First-principles data

amorphous HfO2 with 6.7×10¹⁴ OH/cm², inhibitor layer of (dimethylamino)dimethyl(3,3,3-trifluoropropyl)silane (bound by SiMe2(C2H4CF3)(NMe2) + H* → SiC5H10F3* + C2H7N), 1.19 nm² supercell, coverage of 0.8 molecules/nm² by r²SCAN+rVV10 (remark: one patch of a glass that a learned potential made) -> van der Waals surface coverage 0.36, largest opening diameter 7.3 Å, mean z_top of the molecules above the surface 4.5 Å
bare (110) face of tungsten, HfCl4 adsorbed on a full inhibitor layer of acetone (bound by acetone → C3H5O* + ½ H2; 4.7 per nm²), in-plane cell area 1.48 nm² by optB88-vdW//r²SCAN+rVV10 (remark: not checked against measurements; the adsorbed precursor has a lower state, perhaps behind a barrier) -> molecular adsorption energy, E(surface + molecule) − E(surface) − E(molecule) -0.56 eV
bare (111) face of copper, reaction Co(CO)3(NO) → Co(CO)3* + NO* at a full inhibitor layer of butanethiol (bound by BuSH → C4H9S* + ½ H2; 6.1 per nm²), less one molecule per cell,, surface cell area 1.48 nm², p = 10 Pa by transition-state theory on rev-vdW-DF2//r²SCAN+rVV10 (remark: not checked against measurements; a higher saddle may lie on the way; no saddle was found; the product can fall back, so it assumes a further step that takes 1 s; the products lie above the transition state; with estimated vibrations) -> log10 of the net rate per site in s⁻¹ at 150 °C, for this reaction in the absence of competing ones -29.4, log10 of the net rate per site in s⁻¹ at 250 °C, for this reaction in the absence of competing ones -26.3, log10 of the net rate per site in s⁻¹ at 350 °C, for this reaction in the absence of competing ones -24.1
amorphous SiO2 with 4.1×10¹⁴ OH/cm², reaction O-H* + HfCp(NMe2)3 → O-Hf(C5H5)(NMe2)2* + HNMe2 (HfCp(NMe2)3 = (cyclopentadienyl)tris(dimethylamido)hafnium) at a full inhibitor layer of (dimethylamino)dimethyl(octyl)silane (bound by SiMe2(nOct)(NMe2) + H* → SiC10H23* + C2H7N; 2.8 per nm²), less one molecule per cell,, surface cell area 1.45 nm², p = 10 Pa by transition-state theory on r²SCAN+rVV10 (remark: not checked against measurements; an unconfirmed saddle; one patch of a glass that a learned potential made; the reference layer relaxed to a lower form; the separated products may be too high; the slab has a lower form; with estimated vibrations) -> log10 of the net rate per site in s⁻¹ at 150 °C, for this reaction in the absence of competing ones -7.5, log10 of the net rate per site in s⁻¹ at 250 °C, for this reaction in the absence of competing ones -7.2, log10 of the net rate per site in s⁻¹ at 350 °C, for this reaction in the absence of competing ones -7.0